DFT results

Compound; System; Method; Energy of substitution [eV]
tetragonal germanium dioxide; N dopant on an O site, 1 in 16; PBEsol; 4.30